Formula & Case & Theory & Remark & Result \\
\hline
diffusive transport of fluorine along the Rh(111)/TiN(111) coincidence interface (TiN terminated by Ti) & domain-matched at 16:13 surface unit cells, 13.9° twist, TiN carrying strains of -0.4% and -0.4% & RPBE & the same calculation in r2SCAN missed its lab check; an idealized interface & migration energy of the substitutional fluorine–rhodium vacancy complex along [$\bar{1}$01] 2.15 eV; migration energy of the substitutional fluorine–rhodium vacancy complex along [1$\bar{2}$1] 2.15 eV; interstitial F migration energy along [$\bar{1}$01] 1.69 eV; interstitial F migration energy along [1$\bar{2}$1] 1.69 eV \\
fluorine volume diffusion in crystalline fcc rhodium & - & RPBE & the same calculation in r2SCAN missed its lab check & migration energy of the F–vacancy pair on Rh sites 1.81 eV; hopping barrier of interstitial F 0.80 eV \\